{"compound": "RbKMg2H6", "space_group": "P4/mmm", "system": "neutral H vacancy (site 2 of 3), 40-atom cell", "method": "r2SCAN", "mean outward shift of the defect site's first shell of neighbours [Å]": 0.020, "largest shift of a host atom [Å]": 0.030}
{"compound": "Nb14VSn", "space_group": "P4/mmm", "system": "neutral Nb vacancy (site 2 of 5), 32-atom cell, from the pure elements", "method": "r2SCAN", "formation energy [eV]": 2.30}
{"compound": "GdP₅", "space_group": "P2₁/m, monoclinic", "system": "(001)-oriented surface, 5.2-Å-thick slab", "method": "PBEsol+SOC", "remark": "doubtful: the cells may differ in a second way, such as a distortion that only some of them made, so their differences needn't come from the stated change", "surface energy [J/m²]": 0.97}
{"compound": "NiAs-type titanium monosulfide", "method": "HSE06", "density of states within about 0.4 eV of the Fermi level [states/eV per atom]": 0.412}
{"compound": "HfZr2S3Se3", "system": "sheet", "method": "LDA", "ionization potential [eV]": 6.04}
{"compound": "TiVZn₄", "space_group": "P4/mmm, tetragonal", "method": "PBEsol+SOC", "density of states within about 0.2 eV of the Fermi level [states/eV per atom]": 0.569}
{"compound": "Zr3TiWSi3", "space_group": "P-6c2", "system": "Nb substituting for Ti, 1 in 4", "method": "r2SCAN", "substitution energy [eV]": 0.15}
{"compound": "HfTiPtS₆", "space_group": "P3m1, trigonal", "system": "neutral S-on-Pt antisite defect, 36-atom simulation cell, with respect to the elemental phases", "method": "LDA", "remark": "doubtful: it includes the strain energy of another functional's geometry", "formation energy [eV]": 2.18}
{"compound": "In2Ga2S3Te", "space_group": "P3m1", "system": "Br substituting for S (site 1 of 3), 1 in 12", "method": "r2SCAN+D3(BJ)", "lattice constant a [Å]": 3.875, "lattice constant c [Å]": 16.36, "mean distance from the doped site to its 3 nearest neighbours [Å]": 2.787, "change in volume per atom [%]": 0.969}
{"compound": "Zr₂Rh₂Au", "space_group": "P4/mbm, tetragonal", "method": "PET-OMAD-S (machine-learned potential)", "remark": "without LO-TO splitting", "highest zone-center phonon frequency [cm⁻¹]": 234}
{"compound": "Ba₄InGa₃Bi₄", "space_group": "P3m1, trigonal", "method": "r2SCAN", "density [g/cm³]": 6.756, "mean distance to the nearest neighbour [Å]": 3.078, "lattice constant a [Å]": 9.509, "lattice constant c [Å]": 5.365, "mean distance from Ga to its 6 nearest neighbours [Å]": 3.132, "mean distance from In to its 6 nearest neighbours [Å]": 3.238}
{"compound": "Heusler FeCo₂Ga", "system": "Pt at the Fe position, sublattice concentration 1/8", "method": "PBEsol", "substitution energy [eV]": 0.54}